Simulation summary

Crystal; Symmetry; Case; Functional; Remark; Result
CaTiSb2 (calcium titanium antimonide); #160; (11-20)-oriented surface, 4.0 Å thick film; r²SCAN; -; "mean distance to the nearest neighbour 2.742 Å; distance between the film's outermost nuclei 2.760 Å; shortest distance between two atoms 2.638 Å"
AgCdGaTe3 (silver cadmium gallium telluride); #8; (010)-oriented surface, 4.4 Å thick film; HSE06; -; "mean distance to the nearest neighbour 2.620 Å; distance between the film's outermost nuclei 2.922 Å; shortest distance between two atoms 2.538 Å"
Ca2Pd6Sb (calcium palladium antimonide); #12; (100)-oriented surface, 4.7 Å thick film; r²SCAN; -; "mean distance to the nearest neighbour 2.655 Å; distance between the film's outermost nuclei 2.612 Å; shortest distance between two atoms 2.571 Å"
Sr2TeBr2; P-3m1; (11-20) surface, 9.5 Å film; HSE06; -; "mean distance to the nearest neighbour 3.019 Å; distance between the film's outermost nuclei 7.378 Å; shortest distance between two atoms 2.939 Å"
Ga2SeS; P-3m1; sheet, 3 layers; r2SCAN+D3(BJ); -; "mean distance to the nearest neighbour 2.393 Å; height between the outermost atoms 20.55 Å; mean spacing of the layers 7.942 Å"
AgZn2GaS4; I-42m; (100) surface, 8.2 Å film; HSE06; -; "mean distance to the nearest neighbour 2.262 Å; distance between the film's outermost nuclei 8.420 Å; shortest distance between two atoms 2.178 Å"
intermetallic TiCuAl2 (11-20) surface; #166; 5.6 Å thick film; r²SCAN; -; "mean distance to the nearest neighbour 2.549 Å; distance between the film's outermost nuclei 4.249 Å; shortest distance between two atoms 2.439 Å"
SrCoGe2 (strontium cobalt germanide); #166; (11-20)-oriented surface, 6.0 Å thick film; PBEsol; -; "mean distance to the nearest neighbour 2.547 Å; distance between the film's outermost nuclei 4.406 Å; shortest distance between two atoms 2.339 Å"
intermetallic Ru5Rh (001) surface; #12; 8.5 Å thick film; r²SCAN; -; "mean distance to the nearest neighbour 2.582 Å; distance between the film's outermost nuclei 6.354 Å; shortest distance between two atoms 2.553 Å"
Fe5Co3Pd2; P4/mmm; (101) surface, 10.8 Å film; PBEsol; -; "mean distance to the nearest neighbour 2.420 Å; distance between the film's outermost nuclei 10.44 Å; shortest distance between two atoms 2.317 Å"
MgSnO2 (magnesium tin oxide); #25; 2D form, N = 2 layers; r2SCAN+rVV10; -; "mean distance to the nearest neighbour 2.040 Å; height between the outermost atoms 6.966 Å; mean spacing of the layers 4.682 Å"
intermetallic Ti3Co2Ga3 (10-10) surface; #189; 11.4 Å thick film; r²SCAN; -; "mean distance to the nearest neighbour 2.461 Å; distance between the film's outermost nuclei 10.20 Å; shortest distance between two atoms 2.336 Å"
TiHfNbC3; I4mm; (110) surface, 6.7 Å film; r²SCAN; -; "mean distance to the nearest neighbour 2.165 Å; distance between the film's outermost nuclei 4.629 Å; shortest distance between two atoms 2.088 Å"
Mn2Rh3Ge (manganese rhodium germanide); -; (010) slab, ~13 Å thick, indexed on the ordered crystal's axes, outermost Mn replaced by Re; PBEsol; doubtful; "mean distance to the nearest neighbour 2.559 Å; height between the outermost atoms 11.04 Å; distance from a replaced site to the nearest atom of the rest of the film 2.526 Å"
intermetallic ZrTa2Fe3 (101) surface; #123; 11.6 Å thick film; r²SCAN; -; "mean distance to the nearest neighbour 2.596 Å; distance between the film's outermost nuclei 10.69 Å; shortest distance between two atoms 2.477 Å"
PdCuBr6 (palladium copper bromide); #12; 2D form, thickness 1 layer; r2SCAN+D3(BJ); -; "mean distance to the nearest neighbour 2.466 Å; height between the outermost atoms 3.361 Å; lattice constant a 6.333 Å; lattice constant b 6.606 Å"
intermetallic Fe4Pt2Pd2Ni (100) surface; #12; 5.4 Å thick film; r²SCAN; -; "mean distance to the nearest neighbour 2.500 Å; distance between the film's outermost nuclei 4.179 Å; shortest distance between two atoms 2.476 Å"
Ba2TbNbO6 (barium terbium niobium oxide); #87; (100)-oriented surface, 5.9 Å thick film; PBEsol; -; "mean distance to the nearest neighbour 2.069 Å; distance between the film's outermost nuclei 4.956 Å; shortest distance between two atoms 1.827 Å"
La6PS5 (010) surface; #12; 18.6 Å thick film; r²SCAN; -; "mean distance to the nearest neighbour 2.909 Å; distance between the film's outermost nuclei 16.77 Å; shortest distance between two atoms 2.815 Å"
TaSe2; R-3m; sheet, 1 layer; r2SCAN+D3(BJ); -; "mean distance to the nearest neighbour 2.593 Å; height between the outermost atoms 3.257 Å; lattice constant a 3.495 Å"
ordered ScP0.5As0.5 (11-20) surface; #194; 5.6 Å thick film; r²SCAN; -; "mean distance to the nearest neighbour 2.570 Å; distance between the film's outermost nuclei 4.031 Å; shortest distance between two atoms 2.527 Å"
CaPd2GaGe (calcium palladium gallium germanide); #129; (100)-oriented surface, 4.2 Å thick film; r²SCAN; -; "mean distance to the nearest neighbour 2.552 Å; distance between the film's outermost nuclei 2.623 Å; shortest distance between two atoms 2.421 Å"
NiSnSb; R-3m; (0001) surface, 21.1 Å film; r²SCAN; -; "mean distance to the nearest neighbour 2.675 Å; distance between the film's outermost nuclei 19.45 Å; shortest distance between two atoms 2.577 Å"
La3Pd3Ge (lanthanum palladium germanide); -; (010) slab, ~9 Å thick, indexed on the ordered crystal's axes, outermost La replaced by Y; PBEsol; -; "mean distance to the nearest neighbour 2.724 Å; height between the outermost atoms 6.897 Å; distance from a replaced site to the nearest atom of the rest of the film 2.904 Å"
TiAsS4; P2/m; sheet, 1 layer; r2SCAN+D3(BJ); -; "mean distance to the nearest neighbour 2.430 Å; height between the outermost atoms 2.791 Å; lattice constant a 3.404 Å; lattice constant b 6.098 Å"
Y6Bi5Te (yttrium bismuth telluride); #12; (010)-oriented surface, 6.6 Å thick film; r²SCAN; -; "mean distance to the nearest neighbour 3.084 Å; distance between the film's outermost nuclei 4.778 Å; shortest distance between two atoms 3.007 Å"
Ag2Zn2TeO6 (010) surface; #12; 4.6 Å thick film; HSE06; -; "mean distance to the nearest neighbour 1.999 Å; distance between the film's outermost nuclei 2.899 Å; shortest distance between two atoms 1.912 Å"
ZrSSe; P2/m; sheet, 2 layers; HSE06+D3; -; "mean distance to the nearest neighbour 2.599 Å; height between the outermost atoms 9.451 Å; mean spacing of the layers 6.236 Å"
HfRhGe (hafnium rhodium germanide); #189; (10-10)-oriented surface, 22.7 Å thick film; r²SCAN; -; "mean distance to the nearest neighbour 2.598 Å; distance between the film's outermost nuclei 21.43 Å; shortest distance between two atoms 2.479 Å"
PdNi3B2; Fmm2; (110) surface, 7.5 Å film; r²SCAN; -; "mean distance to the nearest neighbour 2.010 Å; distance between the film's outermost nuclei 6.311 Å; shortest distance between two atoms 1.860 Å"
Co2MoSi3 (cobalt molybdenum silicide); #160; (11-20)-oriented surface, 9.5 Å thick film; PBEsol; -; "mean distance to the nearest neighbour 2.277 Å; distance between the film's outermost nuclei 7.685 Å; shortest distance between two atoms 2.232 Å"
GdPt2Si2 (gadolinium platinum silicide); #129; (100)-oriented surface, 6.3 Å thick film; PBEsol; -; "mean distance to the nearest neighbour 2.526 Å; distance between the film's outermost nuclei 4.400 Å; shortest distance between two atoms 2.356 Å"